gas-phase reaction Cu(hfac)(vtms) → Cu(hfac) + vtms, hfac: hexafluoroacetylacetonate, vtms: vinyltrimethylsilane, SiC5H12 / ωB97M(2)//PBE0-D3(BJ) (remark: not checked against measurements) / reaction enthalpy at 298 K 195.9 kJ/mol
gas-phase reaction NH3 + Si(OCH3)(OSiH3)3 → Si(OH)(OSiH3)3 + CH3NH2, second reactant: a molecular model of a methoxy group; surface modeled: silica / r2SCAN-D4//ωB97X-D3(BJ) (remark: not checked against measurements) / reaction enthalpy at 298 K -7.8 kJ/mol
gas-phase reaction B(OMe)3 + H2O → B(OH)(OMe)2 + MeOH / ωB97M-V//PBE0-D3(BJ) (remark: not checked against measurements) / reaction enthalpy at 298 K 5.7 kJ/mol / Gibbs energy of reaction at 298 K and 1 bar -1 kJ/mol / Gibbs energy of reaction at 500 K and 1 bar -6 kJ/mol / Gibbs energy of reaction at 700 K and 1 bar -11 kJ/mol
vapor-phase ligand metathesis of Rh(CH₂CHCH₂)₃ with SiCl₄ giving Rh(CH₂CHCH₂)₂Cl and SiCl₃CH₂CHCH₂ / r2SCAN-D4//ωB97X-D3(BJ) (remark: not checked against measurements) / reaction enthalpy at 298 K 26.9 kJ/mol